Formula  Symmetry  Case  Theory  Total net spin on gallium atoms [electrons]  Total net spin on molybdenum atoms [electrons]  Total net spin on nitrogen atoms [electrons]
wurtzite GaN  P63mc  Mo on Ga's site, charge +1, spin 1, about C3v symmetry  DD-PBE0 on HSE06 geometries  0.15  1.54  0.31